We ran r²SCAN+rVV10 on the reaction O(surface) + H2S(g) → S(surface) + H2O(g) on pristine a-InGaZnO4 after substitution of S for 3.4 O/nm² (1.16 nm² cell) (remark: not checked against measurements; one patch of a glass that a learned potential made) and found that its mean reaction energy (from zero up to this coverage) is -1.21 eV and its mean reaction energy (from 1.7 per nm² up to this coverage) is -1.04 eV.
When the reaction H2O(g) → O(surface) + H2(g) on O-adsorbed TiN(100) (θ = 8.4 O/nm², initially adsorbate-free surface) (0.71 nm² cell) is calculated with RPBE//r²SCAN+rVV10 (remark: not checked against measurements; a rebuilt layer, which a real surface needn't reach; the slab may be too thin), the mean reaction energy (from zero up to this coverage) is -0.55 eV.
When the reaction NH3(g) → N(surface) + 3/2 H2(g) on initially bare Al(111), after adsorbing 3.6 N per nm² (0.83 nm² cell) is calculated with r²SCAN+rVV10 (remark: this method missed its lab check; a rebuilt layer, which a real surface needn't reach), the mean reaction energy (from zero up to this coverage) is -0.71 eV.
We ran RPBE//r²SCAN+rVV10 on the reaction O(surface) + Cl2(g) → 2 Cl(surface) + 1/2 O2(g) on α-quartz SiO2(0001) after exchange of 0.7 O/nm² for Cl at a Cl:O ratio of 2:1, starting from the bare siloxane termination (1.44 nm² cell) (remark: not checked against measurements) and found that its mean reaction energy (from zero up to this coverage) is 1.19 eV.
We ran rev-vdW-DF2//r²SCAN+rVV10 on the reaction 1/2 N2(g) → N(surface) on N/Cu(100) with 15.8 N atoms nm⁻² adsorbed on the originally clean surface (1.01 nm² cell) (remark: r2SCAN+rVV10 missed its lab check; a rebuilt layer, which a real surface needn't reach) and found that its mean reaction energy (from zero up to this coverage) is 0.86 eV and its mean reaction energy (from 11.8 per nm² up to this coverage) is 0.94 eV.
When the reaction 1/2 O2(g) → O(surface) on monolayer MoS2 with 2.9 × 10¹⁴ cm⁻² of adsorbed oxygen (1.40 nm² cell) is calculated with HSE06//r²SCAN+rVV10 (remark: not checked against measurements; this coverage is unstable against its neighbours, or a lower structure was missed), the mean reaction energy (from zero up to this coverage) is -0.30 eV and the mean reaction energy (from 0.7 per nm² up to this coverage) is -0.28 eV.
We ran rev-vdW-DF2//r²SCAN+rVV10 on the reaction HCl(g) → HCl(surface, split or whole) on HCl-dosed β-Si3N4(0001) with 6.0 nm⁻² NH2 and 6.0 nm⁻² NH, at HCl coverage 2.7 nm⁻² (1.50 nm² cell) (remark: not checked against measurements) and found that its mean reaction energy (from zero up to this coverage) is -1.13 eV and its mean reaction energy (from 1.3 per nm² up to this coverage) is -1.21 eV.
When the reaction HCl(g) → HCl(surface, split or whole) on amorphous HfO2 with 6.7 OH per nm², after adsorbing 3.3 HCl per nm² (1.20 nm² cell) is calculated with RPA@PBEsol//r²SCAN+rVV10 (remark: not checked against measurements; a rebuilt layer, which a real surface needn't reach; one patch of a glass that a learned potential made), the mean reaction energy (from zero up to this coverage) is -1.26 eV.